r2SCAN+U run on Sr4TiGeV2O12 (P4/mmm) finished: magnetization M = 0.00 Bohr magnetons per atom
r2SCAN run on Nd2Ni8B2H (Cmm2) (remark: 4f moments left out) finished: magnetization M = 0.00 Bohr magnetons per atom
r2SCAN run on Nb4MoO13 (Pmm2) finished: magnetization M = 0.00 Bohr magnetons per atom
r2SCAN run on Nb₂S₃ (No. 62) finished: magnetization M = 0.00 Bohr magnetons per atom
r2SCAN+rVV10 run on GaITe (No. 58) finished: magnetization M = 0.00 Bohr magnetons per atom
r2SCAN run on As₁₀Fe₁₇MoNi (No. 3) (remark: the magnetic order is undecided) finished: magnetization M = 1.62 Bohr magnetons per atom
optB86b-vdW run on lanthanum nickel carbide (No. 38) finished: magnetization M = 0.00 Bohr magnetons per atom
r2SCAN run on C₈NaSb₂TaZr₈ (No. 156) finished: magnetization M = 0.00 Bohr magnetons per atom